With r²SCAN, we obtain for LuScGeSiO7 (No. 1) a ΔH_mix relative to Sc2GeSiO7 (Cm) and Lu2GeSiO7 (Cm) of -1.341 meV atom⁻¹.